First-principles data

Crystal  System  Method  Remark  net atoms-in-molecules (AIM) charge of the adsorbate [e]  Change in surface work function after adsorption [eV]  Highest adsorbate normal-mode frequency (harmonic approximation) [cm-1]
TiBr4 adsorbed on Al-terminated γ-TiAl(110) precovered with 8.8 CH3 per nm²  1.37 nm² surface supercell  rev-vdW-DF2  the surface itself rearranges; the layer rearranges into a lower form than its reference; the search may have missed a lower arrangement of the layer; may include a further rebuilding of the surface; the layer is metastable  -0.27  0.44  376